Compound, Symmetry, Case, Theory, Remark, Result
one Na interstitial in organosilicate glass (SiCOH) with one CH3 per Si, -, "charge state q = 0, lowest-energy site per supercell, averaged over supercells", PBEsol on r2SCAN geometries, not checked against measurements; the glass is a bond-switching model, solution energy referenced to bulk Na 0.94 eV; formation energy with μ_Na set to the energy of an isolated Na atom -0.21 eV
a-InGaZnO4 (cooling rate 270 K/ps), -, "Zn atom (bonded to 4 O at 1.93 to 2.00 Å), pristine structure from quench run 8", r2SCAN with semicore states, such values missed their lab check; a learned potential made the glass, ⁶⁷Zn quadrupole coupling C_Q (eQV_zz/h) 34.2 MHz
rock-salt TiC, Fm-3m, "interstitial N, in the lowest form on its migration path", RPBE, a rival form or path lies close; not checked against measurements, "algebraically smallest eigenvalue of Pij, the elastic dipole tensor (positive if the crystal expands) 4.1 eV; intermediate principal elastic dipole component (sign convention: positive = expansive) 4.1 eV; P1 (elastic dipole principal values ordered P1 ≥ P2 ≥ P3, positive for dilatation of the crystal) 23.3 eV"
gas-phase dissociation Co(NMe2)2⁻ → Co(NMe2)⁻ + NMe2, -, -, ωB97M-V//ωB97X-D3(BJ), not checked against measurements, ΔE of dissociation at 0 K 3.11 eV